Calculated properties

tetragonal ordered CdS0.5Se0.5 [P-4m2, No. 115] | HSE06 | theoretical lowest direct band-gap energy E_dir 1.808 eV
CoFe [R-3m] | PBEsol | total magnetic moment per atom 1.94 Bohr magnetons per atom; vs measured: CoFe (ordered CsCl type, Pm-3m): saturation moment per atom 2.5 μB (298 K, atomically ordered, approximate value)
Ti2Ag [I4/mmm], -1% biaxial strain in the (001) plane | PET-OMat-S (machine-learned potential) | E_strain 1.110 meV per atom | average in-plane normal stress (+ tensile, − compressive) -1.005 GPa
2H-germanium | PBEsol | single-crystal elastic constant C44 37.74 GPa